one-shot HSE06 on r2SCAN+rVV10 orbitals and geometries predicts that a T-phase (P42/nmc) ZrO2 (101) film with 6 layers of metal ions and vacuum on both sides (orientation indexed to a 3.6 × 3.6 × 5.2 Å cell, clean slab, 1 substitutional Hf at Zr sites in each 45 Å² lateral cell, dopants in cation layer 1 from the surface) (remark: the same calculation in r2SCAN+rVV10 missed its lab check) has a segregation energy from the film's middle (negative if favorable) of 0.078 eV per Hf.